DFT results

Task: estimate the DFT (r2SCAN) result for a (110)-oriented Zr₂Al₃ surface (space group P4/m) (4.7 Å film).
Answer: surface energy 2.09 J/m2

Task: estimate the DFT (PBEsol) result for ZrAl2Si (space group I4/mmm).
Answer: elastic Debye temperature 558.7 K

Task: estimate the hybrid DFT (HSE06) result for a (111)-oriented Pd₂P surface (space group Fm3̄m) (9.8 Å film) (remark: doubtful: it includes the strain energy of another functional's geometry).
Answer: surface energy 0.60 J/m2

Task: estimate the SevenNet-0 (machine-learned potential) result for MoRuIr6Co4 (space group P-1).
Answer: bulk modulus 261 GPa

Task: estimate the PET-OMAD-S (machine-learned potential) result for Nb₃W₂Mo₂ (space group R3̄m).
Answer: volume 16.3 Å³/atom

Task: estimate the SCAN result for Si substituting for In (site 2 of 3) in In3Al3P5As (space group P1) (1 in 6) (remark: doubtful: it includes the strain energy of another functional's geometry).
Answer: substitution energy 1.33 eV

Q: What does DFT (r2SCAN) give for K substituting for Ba in Ba2NiO4 (space group I4/mmm) (25% K)?
A: The lattice constant a is 3.944 Å, the lattice constant c is 12.96 Å, the mean distance from the doped site to its 9 nearest neighbours is 2.778 Å and the change in volume per atom is -0.620 %.

Q: What does WC give for a (110)-oriented V₈Mo₄Cr surface (space group C2/m) (7.6 Å film)?
A: The density of states within about 0.2 eV of the Fermi level is 1.225 states/eV per atom.

Q: What does hybrid DFT (HSE06) give for a Pb dopant on a Sn site (Pb_Sn) in TiCoSn (space group Pnma) (1 in 8)?
A: The density of states within about 0.4 eV of the Fermi level is 0.360 states/eV per atom.

Task: estimate the DFT (PBEsol) result for a (110)-oriented MgRhSb surface (space group F4̄3m) (6.6 Å film).
Answer: work function 4.29 eV

Task: estimate the DFT (r2SCAN) result for Ge substituting for Si (4-fold site) in Sr2Cu4ZnSi3 (space group C222) (1 in 9).
Answer: lattice constant a 5.949 Å, lattice constant b 5.957 Å, lattice constant c 9.907 Å, mean distance from the doped site to its 4 nearest neighbours 2.517 Å and change in volume per atom 0.521 %

Task: estimate the RS-DDH result for Rb₃NaRu₂O₈ (space group P3̄m1).
Answer: calculated widest gap near the Fermi level 3.769 eV, calculated gap between filled and empty levels 3.769 eV and largest spin moment on one atom 0.952 μB

Task: estimate the DFT-LDA result for neutral antisite Mg on the Zn sublattice (Mg_Zn) in MgIrZn (space group C2/m) (36-atom cell).
Answer: density of states within about 0.4 eV of the Fermi level 0.536 states/eV per atom

Task: estimate the DFT (PBEsol) result for an Ir dopant on a Pt site (Ir_Pt) in SrMg₂Pt (space group R3m) (1 in 8).
Answer: density of states within about 0.4 eV of the Fermi level 0.559 states/eV per atom

Q: What does DFT (r2SCAN) give for a Nb dopant on a Mo site (Nb_Mo) (14-fold site) in Mo₃Cr (space group P4/mmm) (1 in 24)?
A: The lattice constant a is 3.088 Å, the lattice constant c is 6.167 Å, the mean distance from the doped site to its 14 nearest neighbours is 2.868 Å and the change in volume per atom is 0.431 %.

Task: estimate the DFT (PBEsol) result for LaSc2Al3 (space group P4/mmm) (remark: without LO-TO splitting).
Answer: highest zone-center phonon 276 cm-1